HSE06 run on AgCl6LiMnPb [R3] finished: theoretical E_gap = 4.36 eV
HSE06 run on CoRhTaZn(100) surface [I-4m2], 4.0 Å film finished: theoretical E_gap = 0.00 eV
HSE06 run on CaBiS2Cl [C2/m], (100) surface, 19.7 Å film finished: theoretical E_gap = 1.99 eV
HSE06 run on C2N3Ti8(110) surface [C2/m], 10.2 Å film finished: theoretical E_gap = 0.00 eV